First-principles data

Task: estimate the r2SCAN+D3(BJ) result for trigonal RbLiTeI₆ (P312, no. 149).
Answer: formation energy -1.0 eV/atom

Q: What does r2SCAN+SOC give for rhombohedral Ga₅NP₄ (R3m, no. 160)?
A: The formation energy is -0.4 eV/atom.

Q: What does HSE06 hybrid DFT give for triclinic BeZnTeSe (P1, no. 1)?
A: The formation energy is -0.6 eV/atom.

Task: estimate the rMS-RPBEl result for hexagonal MoIr₃ (P6₃/mmc, no. 194).
Answer: formation energy -0.4 eV/atom